freestanding (100)-oriented ZrO2 thin film 6 cation layers thick, cut from the ferroelectric orthorhombic Pca2_1 phase, polar axis c, with 1 × (3 O replaced by 2 N) on each face per 26 Å² cell by r²SCAN+rVV10 (remark: not checked against measurements) → mean bond length in cation layer 1 (counted from the face with the higher vacuum level) 2.072 Å, mean bond length in cation layer 2 (counted from the face with the higher vacuum level) 2.135 Å, mean bond length in cation layer 3 (counted from the face with the higher vacuum level) 2.149 Å, mean bond length in cation layer 4 (counted from the face with the higher vacuum level) 2.149 Å, mean bond length in cation layer 5 (counted from the face with the higher vacuum level) 2.135 Å, mean bond length in cation layer 6 (counted from the face with the higher vacuum level) 2.072 Å
a free-standing (110) film of 6 cation layers cut from tetragonal (P42/nmc) HfO2, indexed on a 3.6 × 3.6 × 5.2 Å cell, with 4 H2O taken up on each face per 26 Å² cell by r²SCAN+rVV10 (remark: not checked against measurements) → mean bond length in cation layer 1 (counted from the surface, mean of both faces) 2.186 Å, mean bond length in cation layer 2 (counted from the surface, mean of both faces) 2.122 Å, mean bond length in cation layer 3 (counted from the surface, mean of both faces) 2.148 Å